Calculated properties

Compound	Space group	System	Method	Result
LaYS2	R-3m	(11-20) surface, 3.9 Å film	r2SCAN meta-GGA	⟨d$_{NN}$⟩ 2.650 Å; film thickness (nucleus to nucleus) 2.212 Å; minimum nearest-neighbour distance 2.599 Å
SnZn2Sb2	I4cm	(100) surface, 16.6 Å film	GGA-PBEsol	⟨d$_{NN}$⟩ 2.688 Å; film thickness (nucleus to nucleus) 15.72 Å; minimum nearest-neighbour distance 2.548 Å
ordered Cd$_{0.8}$Hg$_{0.2}$S$_{0.6}$Te$_{0.4}$ (010) surface	Cm	8.6 Å film	HSE06 hybrid DFT	⟨d$_{NN}$⟩ 2.555 Å; film thickness (nucleus to nucleus) 7.485 Å; minimum nearest-neighbour distance 2.472 Å
Mo3S2Se4	Cm	sheet, 2 layers	r2SCAN+D3(BJ)	⟨d$_{NN}$⟩ 2.456 Å; out-of-plane distance between the outermost atoms 9.784 Å; mean spacing of neighbouring layers 6.404 Å